the aqueous equilibrium [Ce(H2O)8]³⁺ + C6H4NO2⁻ ⇌ [Ce(C6H4NO2)(H2O)7]²⁺ + H2O, ligand, in any protonation state: picolinate
functional: r2SCAN-D4/SMD//B3LYP-D4 with no outer waters
remark: the same calculation in ωB97M-V/SMD missed its lab check; the method's mean absolute error on like measurements is 10.1 log units; Ce's f orbital was held fixed, which can move it by several kJ/mol
log stability constant (log₁₀ K) at 25 °C: 8.8

the reaction SiI2* → SiI* + I* on Mo/Si-terminated tetragonal MoSi2(110)
functional: harmonic transition-state theory on RPBE//rev-vdW-DF2
remark: the saddle has no imaginary mode on a rigid slab
log10 of the rate constant of the forward reaction in s⁻¹ at 200 °C: 12.2
log10 of the rate constant of the forward reaction in s⁻¹ at 300 °C: 12.2
log10 of the rate constant of the forward reaction in s⁻¹ at 400 °C: 12.2
lg(k_rev/s⁻¹) at 300 °C, site-normalised, unit coverages: 9.1
log10 of the reaction probability per gas-surface collision at 300 °C: 0.0

bare β-Ga2O3(010), surface Ga atom (bonded to 2 O, and to 2 F of the adsorbate; 0.2 Å below the adsorbate-free surface's top heavy atom) beside reacted NF3 (split into NO (with O from the slab, with no bond to the surface) and 3 × F (on Ga)), coverage 0.73 per nm²
functional: HSE06 ΔSCF on r2SCAN+rVV10 geometries
remark: its lab check passed, but had no case like this; the surface is metastable, as it has a lower form; its calibration, in a metal, may not carry over; other products may be lower
Ga 2p3/2 BE (vs. E_vac of the adsorbate-free surface, one-point calibration to experiment): 1124.56 eV

CN_ad → Cad + N_ad on Si/Ti-terminated Ti5Si3(0001)
functional: optB88-vdW//rev-vdW-DF2
remark: not checked against measurements; the program warned about an electronic state; an adsorbed atom has sunk below the surface
reaction energy with each species adsorbed separately: -5.20 eV

gaseous TeCl(OSiMe3), name: chloro(trimethylsiloxo)tellurium
functional: B2GP-PLYP-D3(BJ)//ωB97X-D3(BJ)
remark: not checked against measurements
vertical IE: 8.18 eV
adiabatic ionisation potential (AIP): 7.89 eV
EA_v: 0.40 eV
adiabatic electron affinity: 2.16 eV
vertical detachment energy of the anion: 3.39 eV

F-terminated m-HfO2(-111) (18.3 F nm⁻²), reaction Hf* + 4 F* + 4 CH3OH(g) → Hf vacancy + Hf(OCH3)4(g) + 4 HF(g) at a top Hf atom (originally bonded to 6 F; already out on the surface, 6.3 Å from its lattice site), in a rebuilt form of the surface, 1.31 nm² cell
functional: rev-vdW-DF2//r2SCAN+rVV10
remark: r2SCAN+rVV10 missed its lab check on which materials etch; the surface has many rebuilt forms, and lower ones may exist; the surface is metastable, as it has a lower form
ΔE_overall per atom removed: 3.79 eV

bare zinc-blende ZnS(110), surface S atom (bonded to 3 Zn, and to Hf of the adsorbate; 0.1 Å below the adsorbate-free surface's top heavy atom; one of 2 alike) beside intact adsorbed HfCl4, coverage 0.82 per nm²
functional: r2SCAN+rVV10
min. S-Zn bond distance: 2.29 Å
maximum S–Zn bond length: 2.33 Å
r(S_surf–Hf_ads): 2.83 Å

H-terminated 4H-SiC(0001) (one H per surface Si atom), etch step (*C)3Si• + COF2(g) → (*C)3SiF + COF(g) (the dangling bond taking F from COF2), 0.98 nm² cell
functional: rev-vdW-DF2//r2SCAN+rVV10
remark: r2SCAN+rVV10 missed its lab check on barriers; on the hexagonally stacked one of this polytype's two terraces; semilocal DFT tends to lower or remove radicals' barriers
activation energy Ea with respect to the adsorbed reactant state: 0.70 eV
transition-state energy relative to the separated reactants: 0.56 eV
activation energy of the reverse reaction starting from the adsorbed products: 1.93 eV
max(E_later − E_earlier) over all pairs of states on the reaction pathway, desorption included: 0.70 eV

an adlayer of CN on Al-terminated D023-ZrAl3(110), 1.47 nm² cell
functional: r2SCAN+rVV10//rev-vdW-DF2
remark: not checked against measurements; the surface itself rearranges; at best metastable in rev-vdW-DF2; may be far too high, as forms that rebuild the surface were set aside
average formation energy per adsorbate at a coverage of 10.2 nm⁻², relative to gas-phase CH4, NH3 and H2: 2.50 eV

cleavage of SiH2I2* into SiH2I* and I* on the (111) face of Ni/Si-terminated NiSi predosed with 1.9 Me-amd per square nanometre, 1.54 nm² cell, Me-amd: N,N'-dimethylacetamidinate
functional: RPBE//rev-vdW-DF2
remark: the saddle has no imaginary mode on a rigid slab; the layer rearranges into a higher form than its reference, and a lower one may exist; the search may have missed a lower arrangement of the layer; the barrier may be too low, as DFT didn't follow the whole path
saddle-point energy with respect to the gaseous reactant: 0.43 eV

diamond cubic silicon [#227], Si(i), net spin 1 μB at charge +1 and 0 μB at charge 0, in a metastable form at charge 0
functional: DFT (r2SCAN)
remark: one charge is never the lowest (negative U); such values missed their lab check
ΔE_rel at q = +1, initial geometry q = 0: 0.40 eV
ΔE_rel at q = 0, initial geometry q = +1: 0.19 eV

Ru(C6H6)(chd) adsorbed on Al-terminated RuAl(100) precovered with 16.1 H per nm², 1.61 nm² cell, chd: 1,3-cyclohexadiene
functional: rev-vdW-DF2
d_min(C–Al), adsorbate C to surface Al: 2.09 Å
longest intra-adsorbate Ru-C bond length: 2.29 Å
maximum C–C bond distance in the adsorbate: 1.58 Å

gaseous Nb(OEt), name: ethoxoniobium
functional: binary-encounter-Bethe (BEB) theory on G0W0 levels//ωB97X-D3(BJ)
remark: not checked against measurements
total electron-impact ionization cross section at 8 eV: 0.704 Å²
total electron-impact ionization cross section at 10 eV: 1.92 Å²
total electron-impact ionization cross section at 12 eV: 3.16 Å²
total electron-impact ionization cross section at 15 eV: 5.04 Å²
total electron-impact ionization cross section at 20 eV: 8.08 Å²
total electron-impact ionization cross section at 30 eV: 11.9 Å²

polar orthorhombic (Pca21) HfO2 with Ti on 12.5% of the cation sites, clamped to the polar phase's (111) plane at -2% biaxial strain, in its own lowest orientation, one quasi-random Hf28Ti4O64 cell
functional: r2SCAN+rVV10
remark: not checked against measurements
pseudocubic lattice parameter, shortest axis: 4.941 Å
bpc (apc ≤ bpc ≤ cpc): 4.981 Å
longest pseudocubic axis: 5.161 Å

amorphous InGaZnO_x (In/Ga/Zn molar ratio 2/1/3), In atom (bonded to 4 O; 3.44 Å from the defect) at interstitial H (charge -1; as H on metal; nearest metals Zn at 1.9 Å, In at 1.9 Å, Zn at 2.1 Å, Zn at 2.2 Å and In at 3.4 Å)
functional: HSE06 on r2SCAN geometries
remark: such values missed their lab check, which had only other elements; a learned potential made the glass; usually not the lowest form at this charge; includes a lasting rearrangement of the glass
¹¹⁵In C_Q: -303 MHz

Ti(OiPr)4 adsorbed on fluorinated bixbyite Y2O3(111), with 3.1 bridging F per nm², coverage 0.52 per nm², intact
functional: rev-vdW-DF2//r2SCAN+rVV10
remark: not checked against measurements
adsorption energy E_ads (negative = exothermic): -2.73 eV

the reaction HCOOH* → COOH* + H* on Mo(321) precovered with 3.0 (CH3)3CN per nm², 1.67 nm² cell
functional: RPBE//rev-vdW-DF2
remark: the layer has a lower arrangement that the search missed; counts from the reactant's rearranged layer; the search may have missed a lower arrangement of the layer; any barrier to entering the layer is left out
saddle-point energy with respect to the gaseous reactant: 0.22 eV

manganese segregated at the Ir(111)∥N-terminated wz-AlN(000-1) coincidence interface, one solute atom per 0.77 nm², matched at 4:3 surface cells, rotated by 30°, AlN strained by 1% and 1%
functional: DFT (r2SCAN)
remark: not checked against measurements; an idealized interface, with no sites tried inside the AlN; the fracture surfaces are metastable; includes a transfer of charge that parted faces wouldn't have
surface segregation energy, substitutional solute in bulk Ir to the AlN fracture surface, negative if bound: -1.43 eV

interstitial O in amorphous In2O3, at a site where it rests at charge 0 as a peroxide ion, with O bonded to In at 2.21 Å, In at 2.42 Å, and O bonded to In at 2.25 Å, In at 2.32 Å, In at 2.56 Å
functional: DFT (r2SCAN)
remark: a learned potential made the glass; not checked against measurements, and a related check on crystals missed; the RPA puts such levels lower in energy; one site in one model
(0/2−) CTL below the CBM: 0.73 eV

reactant complex of the gas-phase reaction Hf(MeCp)2(CH3)2 + SiF(OH)(OSiH3)2 → Hf(OSiF(OSiH3)2)(MeCp)(CH3)2 + MeCpH, singlet; second reactant: a molecular model of a silanol beside a fluoride; surface modeled: silica; MeCpH: 1-methylcyclopentadiene
functional: ωB97X-D3(BJ)
d(H–C) for the bond formed by the reaction: 2.41 Å
H-C Mayer bond order (bond formed by the reaction): 0.02

α-alumina, Hf(Al)-V(O) associate, charge -2, spin 1/2, about C1 symmetry, nucleus: Al with 6 O at 1.79 to 2.00 Å, 3.0 Å from the atom with the most spin
functional: DD-PBE0 on HSE06 geometries
remark: the sign means little, as η is near 1
quadrupole coupling constant CQ(²⁷Al): -4.20 MHz

gas-phase dissociative ionization e⁻ + Co(vtms)(CO)(NO) → Co(vtms)(CO)⁺ + NO + 2 e⁻, vtms: vinyltrimethylsilane
functional: r2SCAN-D4//ωB97X-D3(BJ)
remark: not checked against measurements
thermodynamic threshold (T = 0 K): 9.00 eV

2H-aluminum nitride, Sc(Al)-N(i) associate, charge +1, spin 1, about Cs symmetry, nucleus: Sc with 6 N at 2.02 to 2.55 Å, part of the defect, 2.14 Å from the atom with the most spin
functional: hybrid DFT (HSE06)
remark: transition-metal guests' couplings missed their lab check
smallest-magnitude principal value of the ⁴⁵Sc hyperfine tensor: 4.26 MHz
⁴⁵Sc A-tensor principal component of intermediate magnitude: -4.35 MHz
largest-magnitude principal ⁴⁵Sc HFCC: -4.36 MHz
⁴⁵Sc contact hyperfine coupling due to core spin polarization: -3.32 MHz

boron carbide [#8], Te(C), on the 2a site with 6 B neighbours at a mean 1.74 Å
functional: G0W0@r2SCAN + r2SCAN relaxation energies
remark: an unsure finite-size correction; the host's gap may be too narrow; not converged with the cell's size; not checked against measurements
(2+/0) CTL above the VBM: 2.15 eV